Computed values

PET-OMat-S (machine-learned potential) gives magnesium germanium nitride(11-20) (R-3m) (7.4 Å thin film) a surface formation energy of 1.97 J/m².
DFT-PBEsol predicts that a neutral antimony vacancy (V_{Sb}) in Nb6BiSb (Pm-3) (32-atom supercell) has a mean outward relaxation of the nearest neighbours around the defect of -0.031 Å and a maximum atomic displacement in the host lattice of 0.032 Å.
DFT-PBE predicts that GeSiO4(001) (P21) (21.4 Å thin film) has an ionisation energy of 8.07 eV.
DFT-PBEsol gives a neutral nitrogen vacancy (V_{N}) (site 1 of 4) in SiGe3N4O2 (P1) (30-atom host supercell, chemical potentials taken from the elemental phases) (remark: doubtful) an E_form of 3.79 eV.
DFT (LDA) predicts that K2NaGaAs2 (C2/c) has a calculated max. energy gap near EF of 0.777 eV and a calculated HOMO-LUMO energy gap ΔEHL of 0.777 eV.
rev-vdW-DF2 gives a bismuth-for-selenium substitution (Bi_{Se}) in Te5Se (C2) (1 in every 6 substituted) (remark: doubtful: it includes the strain energy of another functional's geometry) a substitution energy of -0.19 eV.
DFT-r2SCAN predicts that a neutral P-on-Al antisite in InAlAsP (P3m1) (36-atom cell) has a mean outward relaxation of the nearest neighbours around the defect of 0.041 Å and a maximum atomic displacement in the host lattice of 0.122 Å.
DFT-PBEsol predicts that In2Al5AsSb4P2 (Cm) has an electron band mass of 0.10 m₀.
DFT-PBE gives Co2Ni2HfZrSi4 (C222) (remark: doubtful: it includes the strain energy of another functional's geometry) an E_mix (ref. Co4HfZrSi4 and Ni4HfZrSi4, both Cmmm) of 21.49 meV per atom.
DFT-PBEsol predicts that Sc3AlN4 (P4/mmm) has an a of 3.116 Å and a unit-cell edge length c of 8.727 Å.
DFT (LDA) gives a sheet of CrTaTe4 (Pmn21) (number of layers: 2) a density of states N(E) averaged over approximately EF ± 0.2 eV of 0.341 states/eV per atom, an electron spin polarization in an energy window around EF of -27.95 % and a maximum spin magnetic moment on a single atom of 2.889 Bohr magnetons.
DFT-PBE predicts that TiPtGe2(100) (Pmn21) (3.7 Å thin film) (remark: doubtful: it includes the strain energy of another functional's geometry) has a surface formation energy of 1.18 J/m².
LAK predicts that HZO (P212121) (remark: doubtful: it includes the strain energy of another functional's geometry) has a heat of formation of -3.87 eV atom⁻¹.
PBE+D3(BJ) gives the (101) surface of SrCaF4 (P4/mmm) (9.7 Å film) (remark: doubtful: it includes the strain energy of another functional's geometry) a surface formation energy of 0.50 J/m².
EAM (force field) predicts that TaNi2(001) (I4/mmm) (3.9 Å thin film) has a surface formation energy of 1.71 J/m².
DFT-PBE predicts that CaGa2Sb2(11-20) (R-3m) (6.5 Å thin film) has a surface formation energy of 0.60 J/m².